compound & system & method & remark & result \\
\hline
4H-SiC (space group P6₃mc) with 0.781% of the Si atoms replaced by Bi (3.8×10²⁰ cm⁻³) & neutral impurity under periodic boundary conditions, cubic-like (k) site surrounded by 4 C, site-symmetry group 3m, cell held at the undoped r2SCAN lattice, without spin-orbit coupling & TASK on r2SCAN geometries & not checked against measurements; another form is close in energy, and other methods may prefer it & CB velocity ratio (doped/undoped, corrected for zone folding, at the EF expected for 1 e⁻ per dopant) 0.97; spectral weight of the unfolded conduction band at the level corresponding to one electron per dopant 77 %; Bi character of the CB (at EF for 1 e⁻ per dopant) 2.5 %; fraction of the conduction band on the replaced host atom prior to doping, at the filling level for one electron per dopant 0.4 % \\
Mn-doped GaAs (F-43m, 6.9×10²⁰ cm⁻³, 3.12% of Ga sites substituted) & neutral dopants in a periodic supercell, lattice constants fixed at the undoped r2SCAN values, -43m site symmetry, without SOC & LAK on r2SCAN geometries & not checked against measurements; the mass is rough, as the band is strongly mixed & v_doped/v_undoped (band velocity at the Fermi surface, supercell folding corrected) 0.94 \\
P63mc phase of AlN incorporating 1.3×10²¹ Se atoms per cm³ in place of 2.78% of its N atoms & periodic array of neutral dopants, undoped r2SCAN lattice, site symmetry m, no SOC & TASK on r2SCAN geometries & not checked against measurements & CB velocity ratio (doped/undoped, corrected for zone folding, at the EF expected for 1 e⁻ per dopant) 0.89; spectral weight of the unfolded conduction band at the level corresponding to one electron per dopant 69 %; Se character of the CB (at EF for 1 e⁻ per dopant) 1.9 %; fraction of the conduction band on the replaced host atom prior to doping, at the filling level for one electron per dopant 1.0 % \\
Zn2SnO4 (P4122) with Zr at 3.1×10²¹ cm⁻³ on 25% of Sn sites & neutral dopants on a regular lattice, r2SCAN cell of the dopant-free crystal, SOC off & LAK on r2SCAN geometries & not checked against measurements & CB velocity ratio (doped/undoped, corrected for zone folding, at the EF expected for 1 e⁻ per dopant) 1.02; spectral weight of the unfolded conduction band at the level corresponding to one electron per dopant 87 %; Zr character of the CB (at EF for 1 e⁻ per dopant) 2.7 %; fraction of the conduction band on the replaced host atom prior to doping, at the filling level for one electron per dopant 5.7 % \\